crystal  symmetry  method  remark  magnetic moment [μB/atom]
Ba<sub>4</sub>Zn<sub>4</sub>Ge<sub>19</sub>  R3c  r2SCAN meta-GGA  -  0.00
SrCoGe3  I4mm  r2SCAN meta-GGA  -  0.00
Ba<sub>2</sub>Nd<sub>2</sub>Cd<sub>2</sub>H  I4/mmm  r2SCAN+rVV10  4f moments left out  0.00
Gd<sub>12</sub>Al<sub>16</sub>Si<sub>3</sub>O<sub>48</sub>  R3  r2SCAN meta-GGA  the magnetic order is undecided  0.18
Cs2TeSe4  C2/m  r2SCAN+rVV10  -  0.00
AcNb<sub>3</sub>O<sub>9</sub>  P2<sub>1</sub>2<sub>1</sub>2<sub>1</sub>  r2SCAN meta-GGA  -  0.00
FeCoSb  F-43m  r2SCAN meta-GGA  -  1.33
LaCuSb  P6<sub>3</sub>/mmc  r2SCAN meta-GGA  -  0.00
Mg6ZnVO8  P4/mmm  r2SCAN+U  -  0.00
BaY<sub>2</sub>MnO<sub>5</sub>  Pnma  r2SCAN+U  -  0.00
Cu<sub>3</sub>Sc<sub>2</sub>AlO<sub>6</sub>  P-3m1  r2SCAN meta-GGA  -  0.00
TbTa<sub>3</sub>O<sub>9</sub>  C2/m  HSE06 hybrid DFT  4f moments left out  0.00